AlBiInP (space group #160), under biaxial strain of -4.5% in the (0001) plane, other dimensions fixed | DFT-PBEsol | density of states N(E) averaged over approximately EF ± 0.2 eV: 0.039 states/eV per atom | E(ε) − E(0): 51.58 meV atom⁻¹ | half-trace of the in-plane stress tensor (compression negative): -7.109 GPa
Al₂CoPt (space group #123) | optB86b-vdW | density of states N(E) averaged over approximately EF ± 0.2 eV: 0.360 states/eV per atom | average Fermi velocity: 5.743 10⁵ m/s | spin polarization near the Fermi level: 11.16 % | maximum local spin moment: 0.762 μ_B